{"formula": "4H-CSi", "case": "point defect Nb_Si, 4H polytype, charge -1, spin 1, on the quasi-cubic site of Si, about C3v symmetry, nucleus: Si with 4 C at 1.88 to 1.90 Å, 4.52 Å from the atom with the most spin, mean of 3 alike", "xc": "HSE06 hybrid DFT", "remark": "the isotropic part lacks core polarization", "weakest principal silicon-29 hyperfine coupling [MHz]": -2.55, "²⁹Si hyperfine parameter A2 (principal values ordered by magnitude) [MHz]": -2.58, "²⁹Si A-tensor eigenvalue of greatest magnitude [MHz]": -2.93}
{"formula": "c-Si", "case": "Bi_Si–Pt_Si center, charge 0, spin 1/2, about Cs symmetry, nucleus: Si with 4 Si at 2.35 to 2.36 Å, 5.6 Å from the atom with the most spin", "xc": "HSE06 hybrid DFT", "remark": "the ground state is unsure; the isotropic part lacks core polarization", "weakest principal silicon-29 hyperfine coupling [MHz]": -25.4, "²⁹Si hyperfine parameter A2 (principal values ordered by magnitude) [MHz]": -26.1, "²⁹Si A-tensor eigenvalue of greatest magnitude [MHz]": -37.9}